alpha-cristobalite SiO2 (101) surface carrying 4.9 × 10¹⁴ single silanols/cm², band of the O-H stretch of OH bonded to Si (one mode per cell) at the reacting site after the step Sn-O-H* + HfCl4 → Sn-O-HfCl3* + HCl (earlier: SnCl4 binds at O-H and loses Cl as HCl, then H2O replaces the grafted group's Cl with OH, releasing HCl (three times)), 1.6 nm² cell | PBEsol (remark: not checked against measurements; the product may have lower forms; rough, from few k-points) | infrared intensity (per cell, summed over both in-plane directions) 330 km/mol